According to harmonic transition-state theory on rev-vdW-DF2, the surface reaction Si$_2$H$_6$_ad → SiH$_3$SiH$_2$_ad + H_ad on Si-terminated Mo$_3$Si(110) in the presence of 7.4 coadsorbed Br per nm² (simulation cell of 1.35 nm² in the surface plane) (remark: this method missed its lab check on clean surfaces' barriers; the layer rearranges into a higher form than its reference, and a lower one may exist; an adsorbed state may be short-lived) has a log10 of the reverse rate constant in s⁻¹ at 300 °C, per site at unit coverages of 6.9.
At the harmonic transition-state theory on optB88-vdW//rev-vdW-DF2 level, the reaction Mo(C6H6)2* + O* → Mo(C6H6)* + cyclo[CH(O)CHCHCHCHCH]* on Mo(110) (remark: the same calculation in rev-vdW-DF2 missed its lab check on barriers; an adsorbate's ring lies on the surface, and has nearly left its metal; the path may rise further; only an estimate, as no saddle converged) shows a log10 of the reverse rate constant in s⁻¹ at 300 °C, per site at unit coverages of -9.6.
At the harmonic transition-state theory on rev-vdW-DF2 level, loss of SiH$_3$ from adsorbed Si$_3$H$_8$, giving SiH$_3$SiH$_2$* and SiH$_3$*, on Si-terminated CoSi$_2$(111) already carrying 6.3 CH$_2$CHCH$_2$ per nm² (simulation cell of 1.12 nm² in the surface plane) (remark: this method missed its lab check on clean surfaces' barriers; the surface itself rearranges; the layer rearranges into a higher form than its reference, and a lower one may exist; the search may have missed a lower arrangement of the layer; no saddle, and the path may rise further) shows a log10 of the reverse rate constant in s⁻¹ at 300 °C, per site at unit coverages of 5.3.
At the harmonic transition-state theory on RPBE//rev-vdW-DF2 level, the reaction RhCp(CO)2* → RhCp(CO)* + CO* on Rh(100) (remark: a ligand is bound by another atom than usual; an adsorbate's ring lies on the surface, and has nearly left its metal) shows a log10 of the reverse rate constant in s⁻¹ at 300 °C, per site at unit coverages of 8.7.
At the harmonic transition-state theory on optB88-vdW//rev-vdW-DF2 level, the reaction AlH3(N(CH3)3)* → AlH2(N(CH3)3)* + H* on Al/Cu-terminated θ-CuAl2(101) (remark: the same calculation in rev-vdW-DF2 missed its lab check on barriers; the path may not begin at the reactant's pose; it probably has a faster way to split) shows a log10 of the reverse rate constant in s⁻¹ at 300 °C, per site at unit coverages of 8.9 and a log10 of the reaction probability per incident gas molecule at 300 °C of 0.0.
At the harmonic transition-state theory on rev-vdW-DF2 level, the reaction Ir(C2H4)2(Cp)* + H* → Ir(C2H4)2* + CpH* on Ir(211) (remark: this method missed its lab check on barriers; a lower path, on which other bonds change too, may exist; the path's real top is probably higher; only an estimate, as no saddle converged) shows a log10 of the reverse rate constant in s⁻¹ at 300 °C, per site at unit coverages of -7.4.
According to harmonic transition-state theory on RPBE//rev-vdW-DF2, dissociation of adsorbed Si$_3$H$_8$ into adsorbed SiH$_3$SiH$_2$ and SiH$_3$ on the Si-terminated (112) surface of tetragonal MoSi$_2$ carrying 1.8 C$_6$H$_6$ per nm² (simulation cell of 1.65 nm² in the surface plane) (remark: an adsorbed state may be short-lived; only an estimate, as no saddle converged) has a log10 of the reverse rate constant in s⁻¹ at 300 °C, per site at unit coverages of -0.9.
According to harmonic transition-state theory on rev-vdW-DF2, the reaction Ru(PhEt)(chd)* → Ru(cyclo[CH2CHCHCHCHCH])(PhEt)* + H* on Ru(0001) (PhEt: ethylbenzene, chd: 1,3-cyclohexadiene) (remark: this method missed its lab check on barriers; an adsorbate's ring lies on the surface, and has nearly left its metal) has a log10 of the reverse rate constant in s⁻¹ at 300 °C, per site at unit coverages of -16.9.
At the harmonic transition-state theory on rev-vdW-DF2 level, the ligand-loss step in which adsorbed Al(N(CH$_3$)$_2$)(EtCp) sheds its EtCp ring, which stays adsorbed, leaving Al(N(CH$_3$)$_2$)*, on the RuAl(110) surface terminated by both Al and Ru (remark: this method missed its lab check on barriers; the barrier may be far too high, as the top wasn't joined to the reactant; no saddle, as the path falls straight to the products) shows a log10 of the reverse rate constant in s⁻¹ at 300 °C, per site at unit coverages of 8.2.
At the harmonic transition-state theory on optB88-vdW//rev-vdW-DF2 level, the formation of W* and Cl* from WCl* on Si-terminated tetragonal WSi$_2$(112) precovered with 14.5 × 10¹⁴ O atoms/cm² (simulation cell of 1.24 nm² in the surface plane) (remark: the same calculation in rev-vdW-DF2 missed its lab check on clean surfaces' barriers; the surface itself rearranges; the layer rearranges into a higher form than its reference, and a lower one may exist; an adsorbed state may be short-lived; the layer has a lower arrangement that the search missed; the barrier may be too high, as the path starts above the reactants' lowest state; may include a further rebuilding of the surface; no saddle, and the path may rise further) shows a log10 of the reverse rate constant in s⁻¹ at 300 °C, per site at unit coverages of -4.9.
At the harmonic transition-state theory on rev-vdW-DF2 level, SiH$_2$I$_2$* → SiH$_2$I* + I* on Ni/Si-terminated NiSi(111) with 1.9 Me-amd per nm² (1.54 nm² cell, Me-amd: N,N'-dimethylacetamidinate) (remark: this method missed its lab check on clean surfaces' barriers; the layer rearranges into a higher form than its reference, and a lower one may exist; the saddle has no imaginary mode on a rigid slab; the search may have missed a lower arrangement of the layer; the barrier may be too low, as DFT didn't follow the whole path; may be too fast, as any rise to the separated fragments isn't counted) shows a log10 of the reverse rate constant in s⁻¹ at 300 °C, per site at unit coverages of 0.5.
According to harmonic transition-state theory on RPBE//rev-vdW-DF2, the reaction Co(iPr-amd)2* → Co(iPr-amd)* + iPr-amd* on Co/Si-terminated CoSi(100) (iPr-amd: N,N'-diisopropylacetamidinate) (remark: close to its periodic image, so may depend on the cell's size; may be bound too weakly, as this method favours another spin; no saddle was found on the path) has a log10 of the reverse rate constant in s⁻¹ at 300 °C, per site at unit coverages of -0.7 and a log10 of the reaction probability per incident gas molecule at 300 °C of -8.2.
At the harmonic transition-state theory on RPBE//rev-vdW-DF2 level, the reaction SiHCl3* → SiHCl2* + Cl* on Ni-terminated δ-Ni2Si(100) (axes b < a < c) precovered with 22.9 Ni per nm² (1.05 nm² cell) (remark: the saddle is mainly another motion than the bond's breaking) shows a log10 of the reverse rate constant in s⁻¹ at 300 °C, per site at unit coverages of -8.5 and a log10 of the reaction probability per incident gas molecule at 300 °C of -8.0.
According to harmonic transition-state theory on optB88-vdW//rev-vdW-DF2, the reaction Pt(CH2)(CH3)(cod)* → Pt(CH3)(cod)* + CH2* on Pt(111) (cod: 1,5-cyclooctadiene) (remark: the same calculation in rev-vdW-DF2 missed its lab check on barriers) has a log10 of the reverse rate constant in s⁻¹ at 300 °C, per site at unit coverages of 6.2.